First-principles data

Formula	Space group	System	Theory	Remark	Result
fresnoite-type Ba2VSi2O8 (110)	-	outermost layer Ba, subsurface 2 O, from the bulk band edges	hybrid DFT (HSE06)	-	electron affinity 0.3 eV
Zr4RhIr (211)	I422, No. 97	outermost layer Rh, subsurface Zr and, on the other side, outermost layer Ir, subsurface Zr	DFT (r2SCAN)	-	mean surface energy 1.82 J/m²; mean tensile surface stress averaged over directions 1.8 N/m
CaSc2S3	P-3m1	(10-11) surface, ending in Ca over S and, on the other side, ending in S over Sc	DFT (r2SCAN)	-	mean surface energy 0.90 J/m²; mean tensile surface stress averaged over directions 0.9 N/m
ordered Ga0.5Al0.5P	R3m, No. 160	Cr substitutional on Ga	r²SCAN with HSE06 band edges	-	emission width at 300 K (hole capture at charge -1) 0.23 eV
Ba3(BO3)P	P63/mmc	K on Ba's site, site 4f at 1/3 2/3 0.6	DD-RSH-CAM	further charges may be stable	transition level above valence band (0/-1) 0.35 eV; transition level below conduction band (0/-1) 2.53 eV
diamond-cubic Ge	Fd-3m	Ga on Ge's site next to a vacancy of Ge	DFT (r2SCAN)	-	transition level above valence band (-1/-2) 0.26 eV; transition level above valence band (-2/-3) 0.45 eV
In2Te2Se (010)	Cc, No. 9	outermost layer TeSe, subsurface In, from the bulk band edges	hybrid DFT (HSE06)	-	ionization energy 5.7 eV
monoclinic ZrO2	P21/c	Sr on Zr's site next to Y on Zr's site	PBE0	the host may rearrange around Sr_Zr–Y_Zr(-1); the host may rearrange around Sr_Zr(0)	binding energy (positive if they attract) (Sr_Zr(0) + Y_Zr(-1) → Sr_Zr–Y_Zr(-1)) 0.46 eV